At the r2SCAN meta-GGA level, a Zn atom (with a share of the trapped electrons; neighbours O at 1.84 and 1.98 Å; nearest metal Ga at 2.45 Å; 1.33 Å from the defect) at an O vacancy (charge 0; the missing O was bonded to 1 In, 1 Ga and 1 Zn; nearest metals Zn at 1.3 Å, Ga at 2.0 Å, In at 2.4 Å, Ga at 3.2 Å and Ga at 3.5 Å) in melt-quenched amorphous InGaZnO4 (quench rate 270 K/ps) (remark: a learned potential made the glass) shows a gain of s electrons in the atom's sphere (relative to the same atom without the defect) of 0.07. According to r2SCAN meta-GGA, an In atom (with a share of the trapped electrons; neighbours O at 2.08, 2.14, 2.23 and 2.28 Å; nearest metal In at 2.76 Å; 2.11 Å from the defect) at an O vacancy holding one H (charge -1; as H on metal; the missing O was bonded to 2 In and 1 Zn; nearest metals In at 1.6 Å, In at 2.1 Å, In at 2.2 Å, Zn at 2.6 Å and Zn at 3.1 Å) in amorphous In-Ga-Zn oxide (In:Ga:Zn = 3:1:1) (remark: a learned potential made the glass; it may ionize in a larger cell; metals trap two of the electrons, and in HSE06 such forms are almost never as stable as charge +1) has a gain of s electrons in the atom's sphere (relative to the same atom without the defect) of 0.12. At the r2SCAN meta-GGA level, an In atom (with a share of the trapped electrons; neighbours O at 2.12, 2.13, 2.14 and 2.34 Å; nearest metal In at 3.00 Å; 1.79 Å from the defect) at an O vacancy (charge 0; the missing O was bonded to 3 In; nearest metals In at 1.8 Å, In at 2.2 Å, In at 2.3 Å, In at 2.8 Å and Ga at 3.8 Å) in amorphous indium-gallium oxide (3:1 In:Ga) (remark: a learned potential made the glass) shows a gain of s electrons in the atom's sphere (relative to the same atom without the defect) of 0.10. According to r2SCAN meta-GGA, a Zn atom (with a share of the trapped electrons; neighbours O at 1.98, 1.98 and 2.01 Å; nearest metal In at 2.62 Å; 5.42 Å from the defect) at interstitial H (charge -1; as a hydroxyl; nearest metals In at 2.6 Å, In at 2.8 Å, In at 2.9 Å, Ga at 3.0 Å and In at 3.1 Å) in amorphous 2:2:1 indium-gallium-zinc oxide (remark: a learned potential made the glass; the structure isn't a minimum in HSE06; metals trap two of the electrons, and in HSE06 such forms are almost never as stable as charge +1; includes a lasting rearrangement of the glass) has a gain of s electrons in the atom's sphere (relative to the same atom without the defect) of 0.05. According to r2SCAN meta-GGA, an In atom (with a share of the trapped electrons; neighbours O at 2.09, 2.13, 2.22 and 2.39 Å; nearest metal Zn at 2.88 Å; 4.98 Å from the defect) at interstitial H (charge -1; as a hydroxyl; nearest metals Zn at 2.2 Å, Zn at 2.4 Å, In at 2.6 Å, In at 2.6 Å and In at 2.7 Å) in amorphous indium-zinc oxide (1:1 In:Zn) (remark: a learned potential made the glass; metals trap two of the electrons, and in HSE06 such forms are almost never as stable as charge +1; includes a lasting rearrangement of the glass) has a gain of s electrons in the atom's sphere (relative to the same atom without the defect) of 0.07. At the r2SCAN meta-GGA level, a Zn atom (with a share of the trapped electrons; neighbours O at 1.94, 2.02 and 2.02 Å; nearest metal In at 2.66 Å; 1.62 Å from the defect) at an O vacancy (charge 0; the missing O was bonded to 1 In, 1 Ga and 2 Zn; nearest metals Zn at 1.6 Å, In at 1.9 Å, Zn at 2.3 Å, Ga at 2.5 Å and Zn at 3.2 Å) in amorphous In-Ga-Zn oxide (In:Ga:Zn = 1:1:2) (remark: a learned potential made the glass; it may ionize in a larger cell; includes a lasting rearrangement of the glass) shows a gain of s electrons in the atom's sphere (relative to the same atom without the defect) of 0.06. According to r2SCAN meta-GGA, an In atom (with a share of the trapped electrons; neighbours O at 2.09, 2.13, 2.21 and 2.22 Å; nearest metal In at 2.84 Å; 2.54 Å from the defect) at interstitial H (charge -1; as a hydroxyl; nearest metals Ga at 2.4 Å, In at 2.5 Å, In at 2.6 Å, Zn at 2.7 Å and In at 3.0 Å) in amorphous 2:1:1 indium-gallium-zinc oxide (remark: a learned potential made the glass; it may ionize in a larger cell; metals trap two of the electrons, and in HSE06 such forms are almost never as stable as charge +1) has a gain of s electrons in the atom's sphere (relative to the same atom without the defect) of 0.05. According to r2SCAN meta-GGA, a Zn atom (with a share of the trapped electrons; neighbours O at 1.96, 2.02 and 2.09 Å; nearest metal Zn at 2.55 Å; 1.59 Å from the defect) at an O vacancy (charge 0; the missing O was bonded to 1 Ga and 3 Zn; nearest metals Zn at 1.5 Å, Zn at 1.6 Å, Zn at 1.6 Å, Ga at 2.7 Å and In at 3.5 Å) in amorphous 1:2:1 indium-gallium-zinc oxide (remark: a learned potential made the glass) has a gain of s electrons in the atom's sphere (relative to the same atom without the defect) of 0.08. According to r2SCAN meta-GGA, an In atom (with a share of the trapped electrons; neighbours O at 2.11, 2.18, 2.21 and 2.38 Å; nearest metal Ga at 2.76 Å; 3.03 Å from the defect) at interstitial H (charge -1; as a hydroxyl; nearest metals Zn at 2.7 Å, Ga at 2.7 Å, Zn at 2.7 Å, In at 2.8 Å and In at 3.0 Å) in amorphous 4:2:3 indium-gallium-zinc oxide (remark: a learned potential made the glass; metals trap two of the electrons, and in HSE06 such forms are almost never as stable as charge +1; includes a lasting rearrangement of the glass) has a gain of s electrons in the atom's sphere (relative to the same atom without the defect) of 0.10. According to r2SCAN meta-GGA, a Zn atom (with a share of the trapped electrons; neighbours O at 1.88 and 2.07 Å; nearest metal Zn at 2.54 Å; 4.51 Å from the defect) at interstitial H (charge -1; as a hydroxyl; nearest metals Zn at 2.4 Å, Zn at 2.4 Å, Zn at 2.6 Å, Zn at 2.6 Å and Zn at 3.3 Å) in amorphous gallium-zinc oxide (1:5 Ga:Zn) (remark: a learned potential made the glass; it may ionize in a larger cell; metals trap two of the electrons, and in HSE06 such forms are almost never as stable as charge +1; includes a lasting rearrangement of the glass) has a gain of s electrons in the atom's sphere (relative to the same atom without the defect) of 0.07. At the r2SCAN meta-GGA level, an In atom (with a share of the trapped electrons; neighbours O at 2.32, 2.33, 2.38, 2.43 and 2.61 Å; nearest metal In at 3.11 Å; 3.54 Å from the defect) at interstitial H (charge -1; as a hydroxyl; nearest metals Ga at 2.5 Å, In at 2.6 Å, Ga at 2.7 Å, In at 2.7 Å and In at 3.5 Å) in amorphous indium-gallium oxide (1:2 In:Ga) (remark: a learned potential made the glass; metals trap two of the electrons, and in HSE06 such forms are almost never as stable as charge +1; includes a lasting rearrangement of the glass) shows a gain of s electrons in the atom's sphere (relative to the same atom without the defect) of 0.23. At the r2SCAN meta-GGA level, an In atom (with a share of the trapped electrons; neighbours O at 2.20, 2.27 and 2.35 Å; nearest metal Zn at 2.88 Å; 3.05 Å from the defect) at interstitial H (charge -1; as a hydroxyl; nearest metals Ga at 2.4 Å, Zn at 2.5 Å, In at 3.1 Å, Ga at 3.4 Å and Zn at 3.7 Å) in amorphous In-Ga-Zn oxide (In:Ga:Zn = 1:3:2) (remark: a learned potential made the glass; it may ionize in a larger cell; metals trap two of the electrons, and in HSE06 such forms are almost never as stable as charge +1) shows a gain of s electrons in the atom's sphere (relative to the same atom without the defect) of 0.32. According to r2SCAN meta-GGA, an In atom (with a share of the trapped electrons; neighbours O at 2.14, 2.15, 2.20 and 2.22 Å; nearest metal In at 3.02 Å; 1.61 Å from the defect) at an O vacancy (charge 0; the missing O was bonded to 4 In; nearest metals In at 1.6 Å, In at 2.0 Å, In at 2.2 Å, In at 2.6 Å and Ga at 3.7 Å) in amorphous In-Ga-Zn oxide (In:Ga:Zn = 4:1:1) (remark: a learned potential made the glass; it may ionize in a larger cell) has a gain of s electrons in the atom's sphere (relative to the same atom without the defect) of 0.11. At the r2SCAN meta-GGA level, a Ga atom (with a share of the trapped electrons; neighbours O at 1.92, 1.95 and 1.97 Å; nearest metal Ga at 2.36 Å; 2.71 Å from the defect) at an O vacancy holding one H (charge -1; as H on metal; the missing O was bonded to 3 Ga; nearest metals Ga at 1.7 Å, Ga at 1.9 Å, Ga at 2.2 Å, Ga at 2.7 Å and Ga at 3.2 Å) in am-Ga2O3 (remark: a learned potential made the glass; metals trap two of the electrons, and in HSE06 such forms are almost never as stable as charge +1) shows a gain of s electrons in the atom's sphere (relative to the same atom without the defect) of 0.16. According to r2SCAN meta-GGA, an In atom (with a share of the trapped electrons; neighbours O at 2.12, 2.24, 2.31 and 2.32 Å; nearest metal In at 3.04 Å; 1.41 Å from the defect) at an O vacancy (charge 0; the missing O was bonded to 3 In; nearest metals In at 1.4 Å, In at 2.1 Å, In at 2.4 Å, In at 3.3 Å and In at 3.3 Å) in amorphous indium-zinc oxide (2:1 In:Zn) (remark: a learned potential made the glass) has a gain of s electrons in the atom's sphere (relative to the same atom without the defect) of 0.18. At the r2SCAN meta-GGA level, an In atom (with a share of the trapped electrons; neighbours O at 2.20, 2.24, 2.24, 2.32 and 2.39 Å; nearest metal Zn at 2.87 Å; 1.86 Å from the defect) at an O vacancy (charge 0; the missing O was bonded to 2 In, 1 Ga and 1 Zn; nearest metals Zn at 1.5 Å, In at 1.9 Å, Ga at 2.5 Å, In at 2.6 Å and Zn at 3.1 Å) in amorphous 2:1:2 indium-gallium-zinc oxide (remark: a learned potential made the glass) shows a gain of s electrons in the atom's sphere (relative to the same atom without the defect) of 0.09.